Simulation summary

crystal  space group  method  remark  enthalpy of mixing ΔH_mix from the P21/m end members Ca2ZnNAs and Cd2ZnNAs [meV per atom]
CaCdZnNAs  P21/m  GGA-PBEsol  doubtful: the cell and its end members may not have kept one structure  -69.96